{"compound": "rhombohedral MgSe5Sn4", "space_group": "R-3m, rhombohedral", "system": "-1% biaxial strain in the (0001) plane", "method": "PET-OMat-S (machine-learned potential)", "remark": "without LO-TO splitting", "ω_max(Γ) [cm-1]": 232}
{"compound": "orthorhombic CuLa2Pt", "space_group": "Amm2, orthorhombic", "method": "MACE-MPA-0 (machine-learned potential)", "remark": "without LO-TO splitting", "ω_max(Γ) [cm-1]": 116}
{"compound": "trigonal H6Li2O6Pt", "space_group": "P-3, trigonal", "system": "-2.25% biaxial strain in the (0001) plane, other dimensions held", "method": "rVV10", "remark": "without LO-TO splitting", "ω_max(Γ) [cm-1]": 3391}
{"compound": "monoclinic Be2CdS4Zn", "space_group": "Pm, monoclinic", "method": "MACE-MPA-0 (machine-learned potential)", "remark": "without LO-TO splitting", "ω_max(Γ) [cm-1]": 525}
{"compound": "TaFeNiAl", "space_group": "F-43m", "system": "on the lattice of TaFeIrAl", "method": "PET-OMat-S (machine-learned potential)", "remark": "without LO-TO splitting", "ω_max(Γ) [cm-1]": 262}
{"compound": "tetragonal lithium aluminum diselenide", "space_group": "I4/mcm, tetragonal", "method": "PET-OMAD-S (machine-learned potential)", "remark": "without LO-TO splitting", "ω_max(Γ) [cm-1]": 402}
{"compound": "tetragonal Cu4YZn2", "space_group": "I4/mmm, tetragonal", "system": "+2.25% biaxial strain in the (001) plane", "method": "r²SCAN", "remark": "without LO-TO splitting", "ω_max(Γ) [cm-1]": 272}
{"compound": "HgRhF6", "space_group": "R-3", "method": "r²SCAN", "remark": "without LO-TO splitting", "ω_max(Γ) [cm-1]": 584}